Formula & Case & Method & Remark & Result \\
\hline
monoclinic HfO$_2$ & Ti on the Hf site neighboring Lu on the Hf site, charge -1, atom: O with 1 Ti at 1.83 Å, 1 Hf at 2.15 Å and 1 Lu at 2.21 Å, 1.8 Å from the defect & HSE06 ΔSCF on r²SCAN geometries & such values missed their lab check & O 1s binding energy shift with respect to the corresponding site in the pristine bulk -0.18 eV; O 1s core-level binding energy shift relative to the average over O sites in the perfect crystal -0.44 eV \\
amorphous In-Ga oxide (In:Ga = 1:1) & O atom (of a hydroxyl; neighbours In at 2.11 Å (which has 5 O), In at 2.12 Å (6 O); H at 0.973 Å; 0.97 Å from the defect) at interstitial H (charge +1; as a hydroxyl; nearest metals In at 2.7 Å, In at 2.7 Å, In at 2.8 Å, Ga at 3.0 Å and Ga at 3.4 Å) & r²SCAN ΔSCF & a learned potential made the glass; without the cell's charged background, about 0.2 eV higher per unit of positive charge & O 1s BE shift vs. mean O BE of the defect-free film 1.15 eV \\
HfO$_2$/SiO$_2$ (IL)/Si(001) & O atom (bonded to 1 P at 1.63 Å and 1 Si at 1.65 Å with an angle of 153°; bonded to the added P; at the Si/SiO2 interface at the channel's lower face) at a Si dangling bond (backed by two Si and one O) with P in place of the Si (charge 0; 0.4 Å into the Si from the Si/SiO2 interface at the channel's lower face) in a stack & r²SCAN ΔSCF on HSE06 geometries & atoms' shifts narrowly missed their lab check; one small model of the interface & O 1s BE shift vs. the mean BE inside defect-free a-SiO$_2$ on the channel's top surface -1.00 eV \\
N-incorporated SiO$_2$ on the polar surfaces of 4H-SiC & O atom (bonded to 2 Si at 1.60 to 1.69 Å with an angle of 115°; 2.3 Å from the defect's centre; 2.8 Å into the amorphous SiO2 from the interface at the Si face (0001) of 4H-SiC) at interstitial H (charge -1; 3.1 Å into the amorphous SiO2 from the interface at the Si face (0001) of 4H-SiC) in a stack & PBEsol ΔSCF on HSE06 geometries & atoms' shifts narrowly missed their lab check; one small model of the interface & O 1s XPS peak shift toward higher binding energy from the average position inside the amorphous SiO$_2$ before the defect is introduced -2.10 eV; O 1s ΔBE (initial-state part, ref. mean BE inside a-SiO$_2$ without the defect) -1.65 eV; ΔBE(O 1s), final-state component, w.r.t. avg. BE inside defect-free a-SiO$_2$ -0.45 eV \\